Calculated properties

With r²SCAN, we obtain for AgGa(SeO4)2 [P-3, no. 147] a field gradient Vzz (Ag) of 2.67 ×10²¹ V/m², a field gradient's asymmetry (Ag) of 0.00, a field gradient Vzz (Ga) of -1.01 ×10²¹ V/m², a field gradient's asymmetry (Ga) of 0.00, a quadrupole coupling size (Ga) of 4.17 MHz and a highest NQR line (Ga) of 2.08 MHz.
With r2SCAN+rVV10, we obtain for Y4SbAsTe2 [P2/m, no. 10] an interband ε2 (3 eV) of 7.4 and an interband ε2 (5 eV) of 9.8.
Calculations on Y4MgRuCu2 [R-3m, no. 166] with r²SCAN (remark: metallic, and in good metals electrons carry most of the heat) yield a bulk over shear modulus of 2.66, a longitudinal sound speed of 4.28 km/s, a transverse sound speed of 2.14 km/s, a mean sound speed of 2.40 km/s, a Debye temperature of 255 K and a minimum lattice thermal conductivity of 0.61 W/(m K).
Calculations on Sr8Ga2Ge [C2/m] with r²SCAN yield a bulk modulus of 20 GPa.